PBEsol predicts that a monolayer of SnS-type SnGeTe₂ with Ge and Te in the top sublayer and Sn and Te in the bottom sublayer, containing an uncharged 180° domain wall (started on a row with a lower metal, two walls per 6 cells) (remark: not checked against measurements; the wall may be at a saddle, and functionals differ widely) has a wall line energy γDW (negative values indicate a preference for stripes) of 16.26 meV/Å and a max. polar off-centering between DWs divided by the monodomain value of 0.67.